{"formula": "Zr-doped rocksalt GaN with Zr on 12.5% of cation sites and charge-compensating cation vacancies on 4.17%", "case": "stress-free, one quasi-random Ga40Zr6N48 cell", "xc": "HSE06 on r²SCAN+rVV10 geometries", "remark": "the same calculation in r2SCAN+rVV10 missed its lab check", "total energy difference with respect to the wurtzite phase [meV per formula unit]": 640.9}
{"formula": "zinc blende AlN with Ga on 83.3% of the cation sites", "case": "stress-free, one quasi-random Ga40Al8N48 cell", "xc": "PBEsol", "remark": "not checked against measurements", "total energy difference with respect to the wurtzite phase [meV per formula unit]": 14.2}